Calculated properties

r2SCAN predicts that Lu3Ir3Ga8 in Immm has an unscreened Drude plasma frequency ħω_p of 3.17 eV, a smallest eigenvalue of the unscreened plasma frequency tensor of 2.38 eV, a lowest plasmon energy of 15.53 eV, a solar energy absorption of an opaque layer of 46 %, a visible transmittance T_vis at a film thickness of 10 nm of 23 % and a spectral extent of optical hyperbolicity of 0.00 eV. r2SCAN predicts that Nb6Ir7Al16 in Fm-3m has an unscreened Drude plasma frequency ħω_p of 3.01 eV, a lowest plasmon energy of 20.48 eV, a solar energy absorption of an opaque layer of 47 %, a visible transmittance T_vis at a film thickness of 10 nm of 18 % and a mean interband ε″ (800–2500 nm) of 27. r2SCAN predicts that CaAu3Sb2 in Immm has an unscreened Drude plasma frequency ħω_p of 3.37 eV, a smallest eigenvalue of the unscreened plasma frequency tensor of 2.65 eV, a lowest plasmon energy of 11.77 eV, a plasmonic quality factor −ε1/ε2 at 633 nm of 0.26, a solar energy absorption of an opaque layer of 39 % and a visible transmittance T_vis at a film thickness of 10 nm of 20 %. r2SCAN predicts that La2MgAu3Ge4 in P-4m2 has an unscreened Drude plasma frequency ħω_p of 3.71 eV, a smallest eigenvalue of the unscreened plasma frequency tensor of 2.48 eV, a lowest plasmon energy of 13.65 eV, a solar energy absorption of an opaque layer of 44 %, a visible transmittance T_vis at a film thickness of 10 nm of 22 % and a spectral extent of optical hyperbolicity of 0.00 eV.